Calculated properties

Within PBEsol+DMFT, NbWGe (niobium tungsten germanide) (P-62m) is found to have a maximum dynamically screened moment of a d shell in the paramagnetic state of 0.000 Bohr magnetons, a largest equal-time local magnetic moment of any d shell of 1.701 Bohr magnetons and a quasi-particle mass in units of the bare band mass of 1.033.

CaLaAsS (R3m) was studied in r2SCAN+D3(BJ) (remark: doubtful), where its mean high-frequency relative permittivity equals 8.090 and its direction-averaged n(0) equals 2.844.